Simulation summary

[r2SCAN+rVV10] orthorhombic antipolar Hf₀.₅Zr₀.₅O₂ (space group No. 61, Pbca) containing barium on 3.12% of its cation sites and charge-balancing oxygen vacancies on 1.56% of its O sites, clamped to the polar phase's (001) plane at -3% biaxial strain, in its own lowest orientation, one quasi-random Zr16Hf15BaO63 cell: effective coordination number of Ba = 7.1, mean bond length of Ba = 2.614 Å, effective coordination number of Hf = 6.7, mean bond length of Hf = 2.122 Å, effective coordination number of Zr = 6.7, mean bond length of Zr = 2.140 Å
[r2SCAN+rVV10] polar orthorhombic (Pca21) Hf₀.₅Zr₀.₅O₂ with Ba on 3.12% of the cation sites and W on 3.12% of the cation sites, stress-free, one quasi-random Hf15Zr15BaWO64 cell: effective coordination number of Ba = 6.9, mean bond length of Ba = 2.488 Å, effective coordination number of Hf = 6.6, mean bond length of Hf = 2.133 Å, effective coordination number of Zr = 6.6, mean bond length of Zr = 2.142 Å